r2SCAN+rVV10 run on a free-standing (100) film of 6 cation layers cut from polar orthorhombic (Pca21) ZrO2, polar axis c, with 2 × (O added as a peroxide) on each face per 26 Å² cell (remark: not checked against measurements; the k-mesh can miss a band edge) finished: ionization energy averaged over both surfaces = 7.94 eV, mean of the top- and bottom-surface EAs = 4.57 eV, computed bandgap (counting any surface states) = 3.37 eV
rev-vdW-DF2 run on Co(0001) with adsorbed CH₃CH₂O (remark: this method missed its lab check) finished: ΔE_form with CH₄, H₂O and H₂ gases as the energy reference = 0.73 eV
hybrid DFT (HSE06) run on InGaZnO4 (space group P2/m), interstitial H next to interstitial O, Ga and Zn ordered in rows, charge 0, spin 1/2, about C1 symmetry, nucleus: In with 6 O at 2.16 to 2.24 Å, 5.07 Å from the atom with the most spin (remark: this charge is never the stable one) finished: CQ(¹¹⁵In) = 199 MHz, nuclear quadrupole coupling asymmetry η = 0.48, local spin population from Voronoi analysis = 0.000 electrons
DFT (r2SCAN) run on amorphous oxide with a metal composition of In:Ga:Zn = 3:1:2, Zn atom (bonded to 4 O; 3.57 Å from the defect) at an O vacancy holding one H (charge +1; as H on metal; the missing O was bonded to 3 In and 1 Ga; nearest metals In at 2.0 Å, In at 2.2 Å, In at 2.3 Å, Ga at 2.8 Å and Zn at 3.2 Å) (remark: not checked against measurements; a learned potential made the glass; without the cell's charged background, about 0.2 eV higher per unit of positive charge; with the core hole its sign may differ) finished: initial-state ΔBE(Zn 1s) vs. the Zn mean in the defect-free film = 0.41 eV, initial-state Zn 1s core-level binding energy shift relative to the same atom in the defect-free structure = -0.01 eV
harmonic transition-state theory on r2SCAN+rVV10//rev-vdW-DF2 run on reaction Al(C2H5)3* → Al(C2H5)2* + C2H5* on Al/Ni-terminated NiAl(110) precovered with 2.1 CH2CHCH2 per nm², in-plane cell area 0.94 nm² (remark: the same calculation in rev-vdW-DF2 missed its lab check on clean surfaces' barriers; only an estimate, as no saddle converged; may be too fast, as any rise to the separated fragments isn't counted) finished: 200 °C forward rate constant, log10(k/s⁻¹) = 8.8, 300 °C forward rate constant, log10(k/s⁻¹) = 9.3, 400 °C forward rate constant, log10(k/s⁻¹) = 9.6, log10 γ (reaction probability per gas-phase collision with the surface, no blocking by the layer, 300 °C) = -0.1
hybrid DFT (HSE06) run on 2H-tungsten diselenide, gold-for-tungsten substitution (Au_W) finished: zero-phonon line (ZPL) for hole capture at q = -1 = 0.88 eV, relaxation energy E_rel (hole capture, initial charge -1) = 0.07 eV, luminescence band maximum for radiative capture of a hole by the defect with charge -1 = 0.81 eV, PL FWHM (300 K, hole capture, initial charge -1) = 0.14 eV
DFT (r2SCAN) run on 4H-silicon carbide (space group P6₃mc), aluminum–carbon complex (Al_Si–C_Si), 4H polytype, charge -1, C1 symmetry, local vibrational mode: the highest of 3, mostly of atoms other than the defect's C, in a phonon gap finished: fraction of the mode's kinetic energy on one C atom 1.68 Å from the defect C atom = 0.30, fraction of the mode's kinetic energy on one C atom 1.69 Å from the defect C atom = 0.18, fraction of the mode's kinetic energy on one C atom 1.71 Å from the defect C atom = 0.09, kinetic energy distribution (KED) fraction for the C atom in the defect = 0.06, fraction of the mode's kinetic energy on one C atom 1.63 Å from the defect C atom = 0.03
ωB97X-D3(BJ) run on the transition state of the gas-phase protolysis Ir(CH2CHCH2)(CO)3 + HCOOH → Ir(HCOO)(CO)3 + CH3CHCH2, singlet path finished: forming H–C bond length = 1.29 Å, Mayer bond order of the forming H-C bond = 0.59
r2SCAN+rVV10 run on a-Al₂O₃ with a surface OH coverage of 7.2 per nm², reaction O-[C3H9Si]* + MoO2Cl2 → O-MoO2Cl* + [C3H9Si]Cl at a full inhibitor layer of hexamethyldisilazane (bound by SiMe3(NHSiMe3) + H* → SiC3H9* + SiC3H11N; 2.7 per nm²), less one molecule per cell,, A = 1.11 nm² per cell (remark: not checked against measurements; one patch of a glass that a learned potential made; the slab has a lower form) finished: apparent barrier (transition state vs. separated reactants) = 0.14 eV, ΔE‡ (from the adsorbed state) = 1.39 eV, reaction energy from the separated reactants to the adsorbed products = -0.77 eV, reaction energy from the separated reactants to the separated products = -0.31 eV
rev-vdW-DF2//r2SCAN+rVV10 run on otherwise hydrogen-terminated Si(110) surface, reaction GeH3* + H* → GeH2* + H2(g) (elimination from an adsorbed fragment; the group's H leaves with the other site's H) at two bonded surface atoms (Si-GeH3 and Si-H), A = 1.25 nm² per surface cell (remark: not checked against measurements; may be too high, as the path was followed without spin) finished: forward reaction barrier, Ea,fwd = 2.10 eV, overall activation energy, largest rise from any state to a later one, with desorption included = 2.10 eV
DFT (r2SCAN) run on Cl at the Σ5 (001) twist grain boundary in bcc Mo, 1.01 solute atoms per nm² (remark: this method missed its lab check) finished: lowest segregation energy E_seg,min with respect to the most stable solute site in bulk Mo (negative if bound) = -2.18 eV
transition-state theory with Eckart tunneling on PBE0-D3(BJ)//ωB97X-D3(BJ) run on the gas-phase ligand exchange AlH(CH3)2 + SiH2I2 → Al(CH3)2I + SiH3I (remark: not checked against measurements; overstated, as the saddle lies below the reactants) finished: log₁₀ of the second-order rate constant (cm³ molecule⁻¹ s⁻¹) in the infinite-pressure limit at 100 °C = -13.1, log₁₀ of the second-order rate constant (cm³ molecule⁻¹ s⁻¹) in the infinite-pressure limit at 200 °C = -13.4, log₁₀ of the second-order rate constant (cm³ molecule⁻¹ s⁻¹) in the infinite-pressure limit at 300 °C = -13.7, log₁₀ of the second-order rate constant (cm³ molecule⁻¹ s⁻¹) in the infinite-pressure limit at 400 °C = -13.8
DFT (r2SCAN) run on interstitial oxygen in amorphous indium gallium zinc oxide (In:Ga:Zn = 4:2:3), charge 0, as a peroxide ion, with O bonded to Ga at 1.89 Å, Zn at 2.09 Å, and O bonded to Ga at 2.05 Å, Zn at 2.25 Å, In at 2.40 Å (remark: a learned potential made the glass) finished: O–O bond length = 1.474 Å, wavenumber of the highest harmonic normal mode of the defect in a frozen host = 883 cm-1, mean Bader charge on those oxygen atoms = -0.70 e
DFT (r2SCAN) run on monoclinic hafnium dioxide (space group P2₁/c), aluminum-for-hafnium substitution (Al_Hf), spin-polarized, total moment 1 μB at charge state 0 and 0 μB at charge state -1 (remark: the same atoms are lower as another defect) finished: total mass-weighted distortion ΔQ (0/-1) = 2.46 amu^½ Å, maximum displacement of any atom between the q = 0 and q = -1 geometries = 0.15 Å
DFT (r2SCAN) run on elemental silver (space group Fm3̄m), brittle cleavage along a (111) sheet of Ge solutes occupying Ag lattice sites, 1 Ge per 4 primitive in-plane unit cells (planar density 3.42 × 10¹⁴ cm⁻²), electrically neutral cell, fracture plane between layers initially 2.37 Å apart finished: rigid-body separation energy E_sep at a crack opening of 0.25 Å = 0.139 J/m2, rigid-body separation energy E_sep at a crack opening of 0.45 Å = 0.345 J/m2, rigid-body separation energy E_sep at a crack opening of 0.5 Å = 0.400 J/m2, rigid-body separation energy E_sep at a crack opening of 0.65 Å = 0.564 J/m2, rigid-body separation energy E_sep at a crack opening of 0.9 Å = 0.814 J/m2, rigid-body separation energy E_sep at a crack opening of 1.4 Å = 1.189 J/m2
LAK on r2SCAN geometries run on amorphous oxide with a metal composition of In:Ga:Zn = 5:1:3, Zn atom (bonded to 5 O at 1.96 to 2.35 Å), quenched structure 2, no defects (remark: such values missed their lab check; a learned potential made the glass) finished: ⁶⁷Zn quadrupole coupling C_Q (eQV_zz/h) = -12.4 MHz
HSE06 on r2SCAN+rVV10 geometries run on Sc-doped layered hexagonal AlN (27.1% of cation sites, layers held flat), epitaxially strained to the (0001) plane of the wurtzite phase at -1% biaxial strain, single Al₃₅Sc₁₃N₄₈ SQS (remark: not checked against measurements) finished: valence-band maximum (VBM) position vs. that of the WZ film, with energies lined up at the anions = 1.65 eV, conduction band minimum relative to that of the wurtzite film, aligned at the anions = -0.51 eV
ωB97X-D3(BJ) run on the transition state of the gas-phase reaction Hf(MeCp)2(CH3)2 + HOSiH2OSiH2OH → Hf(OSiH2OSiH2OH)(MeCp)(CH3)2 + MeCpH, singlet path, step 1 of 2; path: direct proton transfer from the second OH; second reactant: a molecular model of a pair of neighbouring silanols; surface modeled: silica; MeCpH: 1-methylcyclopentadiene finished: separation of the hafnium and oxygen atoms between which the reaction forms a bond = 2.39 Å, Hf-O Mayer bond order (bond formed by the reaction) = 0.35, separation of the hydrogen and carbon atoms between which the reaction forms a bond = 1.33 Å, H-C Mayer bond order (bond formed by the reaction) = 0.55, separation of the hydrogen and oxygen atoms between which the reaction forms a bond = 3.26 Å, H-O Mayer bond order (bond formed by the reaction) = 0.00
HSE06//r2SCAN+rVV10 run on chlorinated rutile TiO2(110), with 2.6 terminal Cl and 2.6 bridging Cl per nm² (remark: a thin slab's edges, which may be those of its other face) finished: energy of the top of the valence band relative to the vacuum level = -8.81 eV
ωB97M-V/C-PCM//B3LYP-D4 run on attack by HF(aq) on the SiON model cluster Si(OSiH₃)₂(NH₂)-NHSiH₃ with rupture of the Si–N bond, 3 additional explicit water molecules, 1 M etchant, associative mechanism, second alternative to the lowest pathway found (remark: this method missed its lab check; ωB97M-V's Si-N barriers are far below those from measured etch rates) finished: maximum Gibbs energy rise from the reactants or any minimum to a later transition state at 25 °C = 64.5 kJ/mol
rev-vdW-DF2 run on α-cristobalite SiO2(101) with 4.9 single silanols per nm², band of the O-H stretch of hydrogen-bonded OH bonded to Si (the lower in wavenumber of 2 such; one mode per cell) at the reacting site after the step O-H* + SiMe2(NMe2)2 → O-SiMe(NMe2)2* + CH4, 1.6 nm² cell (remark: not checked against measurements; the product may have lower forms) finished: IR intensity per cell with the field normal to the surface = 1100 km/mol
ωB97M-V//ωB97X-D3(BJ) run on dissociative electron capture by gaseous BHCl to give BCl + H⁻ (remark: not checked against measurements) finished: thermochemical reaction threshold ΔE(0 K) = 1.84 eV
DFT-LDA run on monoclinic Hf₀.₅Zr₀.₅O₂, space group P21/c, doped with lead (6.25% of cation sites) and containing 3.12% compensating oxygen vacancies, 0 GPa, Hf₁₅Zr₁₅Pb₂O₆₂ quasirandom supercell, single configuration (remark: not checked against measurements) finished: shortest lattice parameter of the pseudocubic cell = 5.042 Å, length of the middle pseudocubic axis = 5.195 Å, maximum pseudocubic lattice parameter = 5.225 Å
PBEsol on r2SCAN+rVV10 geometries run on Si substituting for Hf at the 180° domain wall on (010) in ferroelectric orthorhombic (Pca2_1) HfO₂, with the tetragonal pattern kept and the polar layers in register, at -1% biaxial strain across the polar axis, charge 0, defect at (0, 0, 0) of the non-polar parent's cell, one defect per 53 Å² of wall, wall moving with oxygen staying in its cation tetrahedron (remark: not checked against measurements) finished: barrier to domain-wall motion in the defect-free reference, same wall area = 0.182 eV
harmonic transition-state theory on r2SCAN+rVV10//rev-vdW-DF2 run on reaction AlH2(acac)* → AlH(acac)* + H* on Ir(111), acac: acetylacetonate (remark: the same calculation in rev-vdW-DF2 missed its lab check on barriers) finished: common logarithm of the rate constant of the back reaction in s⁻¹ per site, at 300 °C and unit coverages = 12.3, reactive sticking coefficient at 300 °C (log10) = 0.0
PBE0-D3(BJ)/SMD//B3LYP-D4 with no outer waters run on the aqueous equilibrium [FeF(H2O)5]⁺ + F⁻ ⇌ [FeF2(H2O)4] + H2O (remark: the same calculation in ωB97M-V/SMD missed its lab check; the method's mean absolute error on like measurements is 8.8 log units) finished: log K for binding at 25 °C = 12.6
transition-state theory on optB88-vdW//r2SCAN+rVV10 run on bare W(110), reaction [C5H7O2]* + Hf(NMe2)4 → NMe2* + [C5H7O2]Hf(NMe2)3* (Hf(NMe2)4 = tetrakis(dimethylamido)hafnium) at a full inhibitor layer of acetylacetone (enol) (bound by Hacac → C5H7O2* + ½ H2; 2.7 per nm²), 1.48 nm² cell, gas at 10 Pa (remark: not checked against measurements; from a constrained structure, not a true saddle; with estimated vibrations) finished: log10 of the rate constant from the adsorbed state in s⁻¹ at 250 °C = -20.3
ωB97X-D3(BJ) run on reactant complex of the gas-phase abstraction Ir(acac)(cod) + H → Ir(cyclo[CH2CH2CHCHCH2CHCHCH])(acac) + H2, doublet; acac: acetylacetonate, cod: 1,5-cyclooctadiene finished: entropy difference ΔS vs. free reactants (298 K, 1 bar) = -99.5 J/(mol K), bond length d_Ir–H of the additional bond between the two reacting species = 1.64 Å, Mayer bond order of the additional Ir–H bond between the two reactants = 0.85, Hirshfeld charge of the first reactant fragment = 0.07 e, α minus β electron population on the first reactant's atoms = 0.84
DFT (r2SCAN) run on amorphous In-Ga mixed oxide with a molar In-to-Ga ratio of 1:1, Ga atom (bonded to 4 O; 2.35 Å from the defect) at an O vacancy (charge +2; the missing O was bonded to 1 In and 2 Ga; nearest metals Ga at 2.3 Å, Ga at 2.3 Å, Ga at 2.6 Å, Ga at 2.8 Å and In at 3.1 Å) (remark: not checked against measurements; a learned potential made the glass; without the cell's charged background, about 0.2 eV higher per unit of positive charge; with the core hole its sign may differ) finished: initial-state ΔBE(Ga 1s) vs. the Ga mean in the defect-free film = 0.07 eV, initial-state Ga 1s core-level binding energy shift relative to the same atom in the defect-free structure = 0.17 eV
harmonic transition-state theory on optB88-vdW//rev-vdW-DF2 run on reaction CH₃C* → CH₂C* + H* on Ru/Si-terminated CsCl-type RuSi(110) (remark: the same calculation in rev-vdW-DF2 missed its lab check on barriers) finished: 200 °C forward rate constant, log10(k/s⁻¹) = 7.8, 300 °C forward rate constant, log10(k/s⁻¹) = 8.6, 400 °C forward rate constant, log10(k/s⁻¹) = 9.2, common logarithm of the rate constant of the back reaction in s⁻¹ per site, at 300 °C and unit coverages = 8.7
DFT (r2SCAN) run on wurtzite AlN (space group P63mc), vacancy of N, net spin 1 μB at charge 0 and 0 μB at charge -1 (remark: the spin is unsure; a lower electronic state was found; such energies were too low in their lab check) finished: vertical excitation energy from the defect level to the CBM, initial charge state -1 = 1.45 eV, vertical photoluminescence energy for hole capture at charge -1 = 3.46 eV
r2SCAN + Landauer transport run on interstitial hydrogen impurity in an asymmetric Σ75 coincidence boundary of fcc copper, (3 4̄ 0)/(2 1̄1 10), 52.2°, ML-potential energy ranking 18 of 151 (1 = lowest energy), solute loading 1.04 atoms per nm² (remark: this method missed its lab check on pure metals' clean boundaries; may depend on the cell's size) finished: excess specific resistance relative to the clean boundary = 0.015 fΩ m², areal resistance = 0.210 fΩ m², average probability of electron reflection = 19.7 %, Landauer conductance per unit area = 0.9376 ×10¹⁵ S/m²